Calculated properties

[r2SCAN meta-GGA] ZnPt(CN)4 (space group I4/mmm): density ρ = 3.36 g cm⁻³, E_coh = 5.50 eV per atom